Computed values

chalcopyrite CuAlSe2 (110), 5.9-Å-thick slab
functional: PBEsol
ionization energy: 5.50 eV